Na2ZrO3 [C2/c] by r2SCAN+D3(BJ) → static dielectric constant 7.2
ordered Mg0.5Cd0.5O [R3m, rhombohedral] by DFT-PBEsol (remark: doubtful) → static dielectric constant 8.7